Calculated properties

Task: estimate the r2SCAN+rVV10 shifted to the HSE06 gap result for In4SnSe7 (#31).
Answer: real part of the refractive index for E ∥ a at 589 nm 2.93, n_b(589 nm) 2.88 and RI at 589 nm (along c) 2.94